First-principles data

LiSmO2 (P21/c, no. 14), evaluated at temperature T = 300 K; DFT (r2SCAN); median phonon MFP for thermal transport: 23 nm; median velocity of the phonons responsible for heat conduction: 3.2 km s⁻¹; τ_median of heat-conducting phonons: 6.1 ps